Computed values

Task: estimate the GGA-PBEsol result for Cu3P (space group #221).
Answer: mean electron effective mass 0.27 electron masses

Task: estimate the r2SCAN meta-GGA result for Bi2WO6 (space group #12) (-3% strain applied along the [010] axis).
Answer: longest distance from W to its first shell of neighbours 2.235 Å and mean transverse strain 1.204 %

Q: What does GGA-PBEsol give for Sc5Co4Pb (space group #123)?
A: The bulk modulus is 95 GPa.

Task: estimate the v2-sregTM result for NdBiSbO4Cl (space group #139).
Answer: largest spin moment on one atom 2.751 μB

Task: estimate the GGA-PBEsol result for Cu2VAlO4 (space group #164).
Answer: density of states within about 0.2 eV of the Fermi level 0.300 states/eV per atom, spin polarisation near the Fermi level 4.83 % and largest spin moment on one atom 0.219 μB

Q: What does HLE17 give for CSe2 (space group #136) (external pressure of 6 GPa) (remark: doubtful)?
A: The hole mass (harmonic mean over directions) is 0.545 m_e.

Task: estimate the GGA-PBEsol result for NaCuIn2Se4 (space group Ama2).
Answer: volume 27 Å³ per atom

Task: estimate the HSE06+D3(BJ) result for Pd3TeSe5 (space group R3).
Answer: calculated band gap 0.0 eV